First-principles data

PtRh2ScB in P4/mmm
functional: HSE06
remark: without LO-TO splitting
ω_max(Γ): 624 cm⁻¹